amorphous InGaZnO4 (cooled at 270 K/ps), O atom (bonded to 2 Ga and 2 Zn; 2.66 Å from the defect) at an O vacancy holding one H (charge -1; as H on metal; the missing O was bonded to 1 In and 3 Zn; nearest metals In at 1.6 Å, In at 1.8 Å, Zn at 2.0 Å, Zn at 3.6 Å and In at 3.9 Å)
functional: LAK on r²SCAN geometries
remark: such values missed their lab check; a learned potential made the glass; metals trap two of the electrons, and in HSE06 such forms are almost never as stable as charge +1; includes a lasting rearrangement of the glass; the sign means little, as η is near 1
quadrupole coupling C_Q of ¹⁷O: -2.42 MHz